Computed values

Calculations on a (100) slab of Ge1 Mg1 Mn1 (roughly 8 Å in thickness, outermost Mg sites occupied by Zn) with DFT-PBEsol yield a theoretical E_gap of 0.00 eV.